Within r²SCAN, B2 MnNi [Pm-3m] is found to have a manganese site moment of 3.78 μ_B and a nickel site moment of 1.02 μ_B. In the lab, MnNi (CuAu (L1_0) type, P4/mmm) shows an ordered moment of 4 μB (for Mn, 77 K, neutron diffraction).